Simulation summary

| Formula | Symmetry | System | Functional | Remark | Result |
|---|---|---|---|---|---|
| Sc7NiCl12 (scandium nickel chloride) | R-3, no. 148 | - | PBEsol | doubtful: the moment doesn't fit the electron count, so bands are partly filled on this k-mesh | largest spin moment on one atom 0.359 μB |
| Nb2Mo2C3 (niobium molybdenum carbide) | C2/m, no. 12 | Ti replacing Nb, site fraction 1/8 | HISS+SOC | - | density of states within about 0.4 eV of the Fermi level 0.306 states/eV per atom |
| ordered LaRuIrAs1.5P0.5 | C2, no. 5 | - | HSE06 | - | energy of formation -1.01 eV/atom |
| Hf3VTe8 (hafnium vanadium telluride) | R-3m, no. 166 | two-dimensional (2D) nanosheet, 2 ML | rev-vdW-DF2 | - | mean distance to the nearest neighbour 2.817 Å; height between the outermost atoms 10.61 Å; mean spacing of the layers 6.951 Å |